Simulation summary

Calculations on GaNH3F3 (space group #39) with r2SCAN+rVV10 yield a Bader volume averaged over Ga sites of 6.7 Å3, a Bader volume averaged over N sites of 13.7 Å3, a Bader volume averaged over H sites of 2.7 Å3 and a Bader volume averaged over F sites of 14.0 Å3.